Calculated properties

Task: estimate the r²SCAN+rVV10 result for GeO2(010) (Pna21, #33) (10.8 Å film).
Answer: EA 5.3 eV